DFT results

Compound & Symmetry & Method & Frequency of the lowest Γ-point optical mode (negative values denote imaginary frequencies) [cm-1] \\
\hline
Hf2 S4 Se4 Ta1 W1 & C2/m, No. 12 & r2SCAN+D3(BJ) & 30.42 \\